First-principles data

* orthorhombic Al<sub>3</sub>P<sub>2</sub>As in Imm2, no. 44, using the Ga<sub>3</sub>P<sub>2</sub>As cell parameters: PBEsol calculated minimum direct energy gap 1.426 eV
* As<sub>4</sub>Se<sub>3</sub>S<sub>3</sub>, 2D form, uniaxially strained by +4% along a shortest lattice vector, transverse dimensions unchanged: PBE0@PBE calculated E<sub>gap</sub> 3.37 eV
* monoclinic InCu<sub>7</sub>O<sub>4</sub> in C2/m, no. 12, +1% [001] uniaxial strain: LDA effective mass of electrons 0.21 m_0
* monoclinic PdNi<sub>3</sub>Ge<sub>2</sub>Si<sub>2</sub> in Pm, no. 6, biaxial ε<sub>∥</sub> = +2%, (001) plane: PBE cell parameter a 5.502 Å, cell length b 3.514 Å, lattice constant c 5.775 Å, calculated density 7.197 g/cc, average distance from each atom to its closest neighbor 2.357 Å, shortest Ge–neighbor distance in the first coordination shell 2.334 Å
* monoclinic bismuth monobromide (BiBr) in C2/m, no. 12: r2SCAN+D4 calculated minimum direct energy gap 0.980 eV
* monoclinic Li<sub>5</sub>AgCl<sub>6</sub> in C2/m, no. 12, biaxial ε<sub>∥</sub> = -2%, (010) plane: LDA energy relative to the unstrained structure 3.626 meV atom⁻¹, average of the two in-plane principal stresses (tension taken as positive) -1.691 GPa
* trigonal Sn<sub>2</sub>GeSi in P3m1, no. 156: rSCAN (remark: doubtful: it includes the strain energy of another functional's geometry) ΔH<sub>f</sub> 0.09 eV/atom
* In4GaPAs4 in I-4m2: PBE V/N 28.0 Å^3/atom
* InAlN2 in Cm, -1.5% uniaxial strain along [010]: PBEsol V/N 12.7 Å^3/atom
* monoclinic TiW<sub>2</sub>NbO<sub>8</sub> in P2/m, no. 10, biaxially strained by +3% in the (010) plane, cell otherwise fixed: PBE DOS within ~0.4 eV of E<sub>F</sub> 0.489 states/eV per atom
* CdCu3S4 in P4mm: r2SCAN DOS within ~0.2 eV of E<sub>F</sub> 0.296 states/eV per atom
* monoclinic BiVAs<sub>2</sub>Cl<sub>2</sub> in Pm, no. 6: PBE+D3(BJ) net magnetization 0.30 μ_B/atom